Computed values

Compound; Symmetry; Theory; Remark; Result
LaCo2Ge2; I4/mmm; r2SCAN meta-GGA; -; atomic volume 17.0 Å³/atom
monoclinic InGaAl2B2Sb6; Cm; DFT (PBEsol); -; formation enthalpy 0.24 eV atom⁻¹
rhombohedral Rb2PbSe2O8; R-3m; DFT (PBEsol); -; "C13 22.86 GPa; C33 66.73 GPa; C44 18.05 GPa; polycrystalline Poisson's ratio ν (Hill average) 0.305; longitudinal wave velocity of the polycrystalline aggregate 3.431 km/s; polycrystalline transverse sound velocity 1.818 km/s"
orthorhombic In3VO4; Imm2; HISS; -; atomic volume 18.8 Å³/atom
Ru2ZrGe; P4/mmm; PET-OMat-S (machine-learned potential); doubtful: the cell and its end members may not have kept one structure; mixing enthalpy with respect to Pm-3m RuGe and Pm-3m RuZr -94.79 meV/atom
rhombohedral KNO3; R32; r2SCAN meta-GGA; -; frequency of the lowest Γ-point optical mode (negative values denote imaginary frequencies) -65.79 1/cm
orthorhombic TlHBr; Immm; AM05; -; calculated lowest direct bandgap 2.720 eV
orthorhombic Hf3V2In; Cmmm; r2SCAN meta-GGA; -; formation enthalpy -0.10 eV atom⁻¹
monoclinic Ba2SrCaC4O12; Pm; mBEEF; -; formation enthalpy -2.54 eV atom⁻¹
hexagonal BaRuFeS6; P-6m2; HSE06 hybrid DFT; without LO-TO splitting; maximum zone-center phonon frequency (no LO-TO splitting) 443 1/cm
Nb6Pt3CuNi2; C2/m; PET-OMat-S (machine-learned potential); -; bulk modulus K 193 GPa
rhombohedral SrCaO2; R-3m; DD-RSH-CAM; -; calculated lowest direct bandgap 6.714 eV